At the rev-vdW-DF2 level, a single Mn_Ru defect on a site 2.3 Å under the stepped (10-15) surface of Ru (remark: its moment differs between functionals, so its structure may too) shows a net change in the slab magnetic moment of 0.9 Bohr magnetons.